First-principles data

| Compound | Case | Functional | Remark | Result |
|---|---|---|---|---|
| a-SiO2 (4.1 OH/nm²) | reaction O-H* + Mo(NtBu)2(NMe2)2 → O-Mo(NtBu)2(NMe2)* + HNMe2 (Mo(NtBu)2(NMe2)2 = bis(tert-butylimido)bis(dimethylamido)molybdenum) at a full inhibitor layer of trimethoxy(propyl)silane (bound by Si(nPr)(OMe)3 + H* → SiC5H13O2* + CH4O; 2.8 per nm²), less one molecule per cell,, in-plane cell area 1.45 nm² | optB88-vdW//r²SCAN+rVV10 | not checked against measurements; one patch of a glass that a learned potential made; the slab has a lower form | energy of the transition state with respect to the separated reactants -0.60 eV; barrier height measured from the adsorbed state 0.77 eV; E(adsorbed products) − E(separated reactants) -1.19 eV; overall energy change of reaction from isolated reactants to isolated products -0.03 eV |
| W(110) (clean surface) | reaction HfCp(NMe2)3 → C11H22HfN3* + H* (by C-H scission; HfCp(NMe2)3 = (cyclopentadienyl)tris(dimethylamido)hafnium) at a full inhibitor layer of C6H6 (bound by C6H6 → C6H5* + ½ H2; 2.7 per nm²), less one molecule per cell,, in-plane cell area 1.48 nm² | optB88-vdW//r²SCAN+rVV10 | not checked against measurements | energy of the transition state with respect to the separated reactants -0.62 eV; barrier height measured from the adsorbed state 1.09 eV; ETS(inhibited) − ETS(uninhibited), each at its best site 1.90 eV; E(adsorbed products) − E(separated reactants) -1.70 eV |